crystal, system, method, remark, net spin on the atom (in its Voronoi cell) [electrons]
monoclinic hafnia, "Bi-on-Hf substitution, charge 0, spin 1/2, about C1 symmetry, nucleus: Bi with 7 O at 2.12 to 2.41 Å, part of the defect and with the most spin", PBEsol on HSE06 geometries, this charge is never the stable one, 0.208